Calculated properties

With LDA, we obtain for Ta6SnAu (Pm-3, cubic) (remark: doubtful: it includes the strain energy of another functional's geometry) a ΔH_mix relative to Ta3Sn (Pm-3n) and Ta3Au (Pm-3n) of 30.66 meV atom⁻¹.